RPBE//r2SCAN+rVV10 run on adatom-reconstructed clean Ge(111)-2×2, reaction Ga(C2H5)3(g) → Ga(C2H5)2* + C2H5* (dissociative adsorption; Ga(C2H5)2 goes to the Ge rest atom and C2H5 to the Ge adatom) at an adatom and the nearest rest atom (bare Ge and bare Ge), 1.66 nm² surface cell (remark: r2SCAN+rVV10 missed its lab check on barriers) finished: activation barrier (from the adsorbed state) = 0.36 eV, transition-state energy (relative to the separated reactants) = 0.57 eV, reverse barrier = 1.07 eV, overall barrier (largest rise from any state to a later one) = 0.57 eV
HSE06-D3(BJ)//r2SCAN+rVV10 run on α-Al2O3(0001) hydroxylated to 15.3 bridging OH/nm², reaction OH* + H2O2 → OOH* + H2O (surface group's replacement), 1.37 nm² supercell (remark: not checked against measurements; a lower path may exist; the product isn't quite the equation's) finished: activation barrier (from the adsorbed state) = 2.92 eV, transition-state energy (relative to the separated reactants) = 2.16 eV, reverse barrier (from the adsorbed products) = 0.82 eV
HSE06-D3(BJ)//r2SCAN+rVV10 run on α-cristobalite SiO2(101) with 4.9 single silanols per nm², reaction O-SiH2(NHtBu)* + MeOH → O-SiH2(OMe)* + tBuNH2 (co-reactant's ligand exchange; following O-H* + SiH2(NHtBu)2 → O-SiH2(NHtBu)* + tBuNH2; the grafted Si is bonded to one O of the surface), 1.63 nm² cell (remark: r2SCAN+rVV10 missed its lab check on barriers; a higher saddle may lie on the way; the saddle covers only part of the step) finished: activation barrier (from the adsorbed state) = 0.73 eV, transition-state energy (relative to the separated reactants) = -0.12 eV, overall barrier (largest rise from any state to a later one, desorption included) = 0.79 eV
r2SCAN+rVV10 run on hydroxylated monoclinic HfO2(-111) with 2.3 terminal and 2.3 bridging OH/nm², reaction O-H* + VCl4 → O-VCl3* + HCl (first ligand exchange), 1.31 nm² surface cell (remark: this method missed its lab check on barriers; a higher saddle may lie on the way; a lower path may exist; no saddle was found; other bonds change too) finished: activation barrier (from the start of the path) = 2.17 eV
r2SCAN on r2SCAN+rVV10 geometries run on a-InGaZnO4, reaction Zn-O + CH3OH → Zn-OCH3 + H-O of one molecule with one Zn-O bond, at one 1.97 Å bond between the attacked Zn (bonded to 4 O) and the leaving O (bonded to 2 Zn and 2 In, at 84°, 113° and 166° to the bond), selected for its low transition state (remark: barely checked against measurements; a learned potential made the glass; other bonds change too; probably about 0.2 eV too low, to judge by coupled cluster on molecules; the search is unsure in glasses with a metal; the highest of 2 saddles; includes the molecule's move from another atom, where it may react more easily; a higher saddle may lie on the way) finished: activation barrier (from the molecule's lowest state beside the bond) = 0.02 eV
HSE06-D3(BJ)//r2SCAN+rVV10 run on fluorinated wurtzite ZnO (10-10) surface with an F coverage of 11.9 nm⁻², ligand transfer F* + HfCl4 → Cl* + HfFCl3, which hands Cl to a top Zn atom (originally bonded to 4 F and 1 O), 1.34 nm² surface cell (remark: r2SCAN+rVV10 missed its lab check on barriers; a higher saddle may lie on the way; the saddle may be that of another motion; the surface is metastable, as it has a lower form) finished: activation barrier (from the adsorbed state) = 0.45 eV, transition-state energy (relative to the separated reactants) = -1.59 eV, reverse barrier (from the adsorbed products) = 0.54 eV
r2SCAN+rVV10 run on unpassivated Pt(111) surface, reaction Ni(CO)4 → Ni(CO)3* + CO* (dissociative adsorption), 1.07 nm² surface cell (remark: this method missed its lab check on barriers; its electronic state is in doubt) finished: activation barrier (from the adsorbed state) = 0.03 eV, transition-state energy (relative to the separated reactants) = -3.36 eV, reverse barrier = 0.31 eV
HSE06-D3(BJ)//r2SCAN+rVV10 with a CCSD(T) cluster correction run on H-terminated Si(100)-(2×1) with one H per dimer atom, reaction Si-H* + Ge2H6 → Si-GeH3* + GeH4 (ligand exchange on a hydrogen-ended surface; GeH3 = germyl), 1.18 nm² supercell (remark: not checked against measurements) finished: activation barrier (from the adsorbed state) = 2.78 eV, transition-state energy (relative to the separated reactants) = 2.28 eV, reverse barrier (from the adsorbed products) = 1.29 eV, overall barrier (largest rise from any state to a later one, desorption included) = 2.78 eV
r2SCAN+rVV10 run on F-terminated bixbyite Y2O3(111) (3.1 F nm⁻²), ligand transfer F* + SiCl2(CH3)2 → Cl* + SiFCl(CH3)2, which hands Cl to a top Y atom (originally bonded to 3 O and 3 F), 1.94 nm² surface cell (remark: this method missed its lab check on barriers; the reagent may bind far more strongly at the surface's O) finished: activation barrier (from the adsorbed state) = 1.06 eV, overall barrier (largest rise from any state to a later one, desorption included) = 1.06 eV
r2SCAN+rVV10 run on β-ZrF4(100) with one added ZrF4 unit, ligand transfer F* + CCl4 → Cl* + CFCl3, which hands Cl to the added Zr atom (originally bonded to 6 F), 1.54 nm² surface cell (remark: this method missed its lab check on barriers; the saddle may be that of another motion) finished: activation barrier (from the adsorbed state) = 0.52 eV, transition-state energy (relative to the separated reactants) = 0.08 eV, reverse barrier (from the adsorbed products) = 0.35 eV, overall barrier (largest rise from any state to a later one, desorption included) = 0.63 eV
r2SCAN+rVV10 run on clean AlSb(110), reaction Zn(C2H5)2(g) → ZnC2H5* + C2H5* (dissociative adsorption; ZnC2H5 goes to the Sb atom and C2H5 to the Al atom) at two bonded surface atoms (bare Al and bare Sb), 1.61 nm² cell (remark: this method missed its lab check on barriers; no saddle was found; the barrier from the intact adsorbed state is unknown) finished: activation barrier (from the start of the path) = 0.00 eV
HSE06-D3(BJ)//r2SCAN+rVV10 run on clean Ge(001)-2×1, reaction Pb (adatom) + Ge (top layer) → Pb (top layer) + Ge (adatom) (an adatom's exchange into the top layer), 2.56 nm² cell (remark: not checked against measurements) finished: activation barrier = 1.14 eV, reverse barrier = 0.91 eV
r2SCAN+rVV10 run on LiF(100), ligand transfer F* + TaCl5 → Cl* + TaFCl4, which hands Cl to a top Li atom (originally bonded to 5 F), 1.18 nm² cell (remark: this method missed its lab check on barriers; a higher saddle may lie on the way; a lower path may exist; the saddle may be that of another motion) finished: activation barrier (from the adsorbed state) = 0.86 eV, transition-state energy (relative to the separated reactants) = -0.54 eV, reverse barrier (from the adsorbed products) = 0.66 eV, overall barrier (largest rise from any state to a later one, desorption included) = 1.38 eV
HSE06-D3(BJ)//r2SCAN+rVV10 run on F/NH-terminated β-Si3N4(0001) (6.0 F/nm², 6.0 NH/nm²), ligand transfer F* + AlCl(CH3)2 → Cl* + AlF(CH3)2, which hands Cl to a top Si atom (originally bonded to 3 N and 1 F), 1.50 nm² surface cell (remark: r2SCAN+rVV10 missed its lab check on barriers; a higher saddle may lie on the way) finished: activation barrier (from the adsorbed state) = 1.59 eV, transition-state energy (relative to the separated reactants) = 0.62 eV, overall barrier (largest rise from any state to a later one, desorption included) = 1.59 eV
RPBE//r2SCAN+rVV10 run on HfF4(100) plus one HfF4 unit, ligand transfer F* + Sn(acac)2 → acac* + SnF(acac), which hands acac to the added Hf atom (originally bonded to 6 F), 1.52 nm² surface cell (remark: r2SCAN+rVV10 missed its lab check on barriers; a lower path may exist) finished: activation barrier (from the adsorbed state) = 0.05 eV, transition-state energy (relative to the separated reactants) = -0.20 eV, reverse barrier (from the adsorbed products) = 0.62 eV
r2SCAN+rVV10 run on amorphous Si2N2O with 1.7 NH2, 3.4 OH and 3.4 NH per nm², etch step (*N)(*O)2Si(OH) + H2O(g) → (*O)2Si(OH)2 + *NH (H2O breaking the Si-N back bond), at the Si that starts bonded to O at 1.62, O at 1.63, O at 1.63 and N at 1.71 Å, whose 1.71 Å bond breaks, 1.18 nm² cell (remark: this method missed its lab check on barriers; a higher saddle may lie on the way; its edge-sharing tetrahedra may be unusually reactive; one patch of a glass that a learned potential made; one site of one small amorphous model; the surface is metastable, as it has a lower form) finished: activation barrier (from the adsorbed state) = 1.78 eV, transition-state energy (relative to the separated reactants) = 0.77 eV, reverse barrier = 1.10 eV
r2SCAN+rVV10 run on RuAl(110) with 9.0 F per nm² on its terrace, etch step *RuF4 + *F → RuF5(g) (the Ru is an adatom, and takes F from the terrace), 1.00 nm² cell (remark: not checked against measurements; includes a rearrangement of the surface; its electronic state is in doubt; other bonds change too; r2SCAN+rVV10's magnetism here may be an artefact) finished: activation barrier (from the start of the path) = 0.58 eV, reverse barrier (from the adsorbed products) = 0.03 eV
RPBE//r2SCAN+rVV10 run on otherwise adsorbate-free GaAs(110) surface, reaction H* + H* → H2(g) (recombinative desorption) at two bonded surface atoms (Ga-H and P-H), 1.35 nm² surface cell (remark: r2SCAN+rVV10 missed its lab check on barriers; a higher saddle may lie on the way) finished: activation barrier = 1.62 eV, reverse barrier (from the adsorbed products) = 1.38 eV
r2SCAN+rVV10 run on AlN(10-10) passivated with one NH2 group per top-layer Al and one H atom per top-layer N, reaction N-H* + ZrCl4 → N-ZrCl3* + HCl (first ligand exchange), 0.93 nm² supercell (remark: this method missed its lab check on barriers; other bonds change too) finished: activation barrier (from an intermediate) = 0.54 eV, transition-state energy (relative to the separated reactants) = -1.58 eV, reverse barrier (from the adsorbed products) = 0.63 eV, overall barrier (largest rise from any state to a later one, desorption included) = 1.70 eV
rev-vdW-DF2//r2SCAN+rVV10 run on adsorbate-free GaAs(110), reaction AsH3(g) → AsH2* + H* (dissociative adsorption; AsH2 goes to the Ga atom and H to the As atom) at two top atoms that face each other across a trough (bare Ga and bare As), 1.35 nm² surface cell (remark: r2SCAN+rVV10 missed its lab check on barriers) finished: activation barrier (from the adsorbed state) = 0.42 eV, transition-state energy (relative to the separated reactants) = -0.08 eV, reverse barrier = 0.24 eV
r2SCAN+rVV10 run on bare Rh(111), reaction NH3 → NH2* + H* (dissociative adsorption), 0.99 nm² cell (remark: this method missed its lab check on barriers; r2SCAN+rVV10's magnetism here may be an artefact) finished: activation barrier (from the adsorbed state) = 1.39 eV, transition-state energy (relative to the separated reactants) = 0.15 eV, reverse barrier = 1.29 eV
rev-vdW-DF2//r2SCAN+rVV10 run on otherwise H-covered 3C-SiC(001)-2×1, reaction H(g) + CH3* → CH2* + H2(g) (abstraction by a radical) at a surface Si atom, a neighbouring Si bears H, 1.52 nm² cell (remark: r2SCAN+rVV10 missed its lab check on barriers; a lower path may exist; the surface has already gained unpaired spins) finished: activation barrier (from the adsorbed state) = 0.79 eV
PBE0-D3(BJ) on r2SCAN+rVV10 geometries run on a-HfSiO4, reaction Si-O + NH3 → Si-NH2 + H-O of one molecule with one Si-O bond, mean from a sample of 3 typical bonds (remark: barely checked against measurements; a learned potential made the glass; probably about 0.2 eV too low, to judge by coupled cluster on molecules; the search is unsure in glasses with a metal; at some sites the attacked bond doesn't fully break; the search may have missed a lower form; includes the molecule's move from another atom, where it may react more easily; at some sites a higher saddle may lie on the way) finished: activation barrier (from the molecule's lowest state beside the bond) = 2.40 eV
RPBE//r2SCAN+rVV10 run on otherwise clean InP(111)A-2×2, reaction H2(g) + CH3* → H* + CH4(g) (exchange with a surface group; the molecule's H atom bonds to the surface group's C atom, and the rest of the molecule stays on the surface) at a surface In atom, co-adsorbed H on an adjacent P, slab supercell with 1.80 nm² surface area per side (remark: not checked against measurements) finished: activation barrier (from the adsorbed state) = 1.39 eV, transition-state energy (relative to the separated reactants) = 1.42 eV, reverse barrier (from the adsorbed products) = 1.86 eV, overall barrier (largest rise from any state to a later one, desorption included) = 1.42 eV